First-principles data

The reaction Ru(acac)2(CO)2 → Ru(acac)2(CO)* + CO (Ru(acac)2(CO)2 = bis(acetylacetonato)dicarbonylruthenium) at a full inhibitor layer of acetic acid (bound by AcOH + OH* → C2H3O2* + H2O; 3.4 per nm²) on amorphous SiO2 with 4.1 OH per nm² (1.45 nm² cell) was studied in r²SCAN+rVV10 (remark: an unconfirmed saddle; one patch of a glass that a learned potential made; the slab has a lower form), where its net Bader charge of the reacting O atom at the TS equals -1.67 e, its net Bader charge of the reacting Ru atom at the TS equals 1.38 e and its net Bader charge of the reacting C atom at the TS equals 1.19 e. The reaction O-[C4H12NSi]* + HfCp(NMe2)3 → O-Hf(C5H5)(NMe2)2* + [C4H12NSi]NMe2 (HfCp(NMe2)3 = (cyclopentadienyl)tris(dimethylamido)hafnium) at a full inhibitor layer of bis(dimethylamino)dimethylsilane (bound by SiMe2(NMe2)2 + H* → SiC4H12N* + C2H7N; 1.7 per nm²) on a-HfO$_2$ with a surface OH coverage of 6.7 per nm² (1.19 nm² cell) was studied in r²SCAN+rVV10 (remark: an unconfirmed saddle; one patch of a glass that a learned potential made; other bonds change too), where its net Bader charge of the reacting O atom at the TS equals -1.57 e, its net Bader charge of the reacting Si atom at the TS equals 3.02 e, its net Bader charge of the reacting Hf atom at the TS equals 2.40 e and its net Bader charge of the reacting N atom at the TS equals -1.21 e. Within r²SCAN+rVV10, the reaction C6H6O3P* + H* → C6H6 + HO3P* at a full inhibitor layer of phenylphosphonic acid (bound by PhPO3H2 + OH* → PC6H6O3* + H2O; 3.6 per nm²) on a-Al$_2$O$_3$ with a surface OH coverage of 7.2 per nm² (1.11 nm² cell) (remark: one patch of a glass that a learned potential made; the slab has a lower form) is found to have a net Bader charge of the reacting O atom at the TS of -1.50 e, a net Bader charge of the reacting H atom at the TS of 0.49 e, a net Bader charge of the reacting P atom at the TS of 3.64 e and a net Bader charge of the reacting C atom at the TS of -0.45 e.